DFT results

Ca₄Sb₂N [I4/mmm] was studied in r2SCAN+rVV10, where its average Bader volume of Ca equals 14.4 Å^3, its average Bader volume of Sb equals 52.1 Å^3 and its average Bader volume of N equals 18.7 Å^3.

Within r2SCAN meta-GGA, RbK2H3 [P-3m1] is found to have an average Bader volume of Rb of 31.2 Å^3, an average Bader volume of K of 24.5 Å^3 and an average Bader volume of H of 21.4 Å^3.

Ni₃RhPd [P1̄] was studied in r2SCAN meta-GGA, where its average Bader volume of Ni equals 10.8 Å^3, its average Bader volume of Rh equals 14.4 Å^3 and its average Bader volume of Pd equals 14.7 Å^3.

Within r2SCAN meta-GGA, LaAu₈Al₂ [P1̄] is found to have an average Bader volume of La of 20.2 Å^3, an average Bader volume of Au of 21.6 Å^3 and an average Bader volume of Al of 6.8 Å^3.